Computed values

According to PBEsol, Va_Ti⁰ (site 1 of 3) in Ti5HfN6 in P-3m1, #164 (48-site supercell) has a mean radial shift ⟨Δr⟩ of the defect's first neighbours (negative if inward) of 0.069 Å and a greatest distance moved by any host atom of 0.088 Å. At the PBE level, a neutral Na vacancy (site 2 of 2) in NaS in P31m (36-atom cell) shows a mean radial shift ⟨Δr⟩ of the defect's first neighbours (negative if inward) of 0.123 Å and a greatest distance moved by any host atom of 0.189 Å. According to rVV10, Va_S⁰ (site 3 of 3) in MoSTe in Cm, #8 (27-site supercell) has a mean radial shift ⟨Δr⟩ of the defect's first neighbours (negative if inward) of -0.013 Å and a greatest distance moved by any host atom of 0.083 Å. At the PBEsol level, Ga_Sc⁰ in Al2GaScN4 in Cm, #8 (32-site supercell) shows a mean radial shift ⟨Δr⟩ of the defect's first neighbours (negative if inward) of -0.088 Å and a greatest distance moved by any host atom of 0.095 Å. At the PBEsol level, a neutral C vacancy in rock-salt VC in Fm-3m (32-atom cell) shows a mean radial shift ⟨Δr⟩ of the defect's first neighbours (negative if inward) of 0.135 Å and a greatest distance moved by any host atom of 0.135 Å. According to PBE+D3(BJ), Va_Pt⁰ in PtAs2 (platinum diarsenide) in P-3m1, #164 (27-site supercell) has a mean radial shift ⟨Δr⟩ of the defect's first neighbours (negative if inward) of 0.136 Å and a greatest distance moved by any host atom of 0.154 Å. According to r²SCAN, Va_Si⁰ (next to 5 Si, 2 Ta and 3 W) in W3TaSi8 in P4/mmm, #123 (24-site supercell) has a mean radial shift ⟨Δr⟩ of the defect's first neighbours (negative if inward) of -0.012 Å and a greatest distance moved by any host atom of 0.108 Å. At the PBEsol level, Sn_Ge⁰ (next to 1 Ge and 3 Sn) in Sn3Ge5 in P-43m, #215 (32-site supercell) shows a mean radial shift ⟨Δr⟩ of the defect's first neighbours (negative if inward) of 0.126 Å and a greatest distance moved by any host atom of 0.127 Å.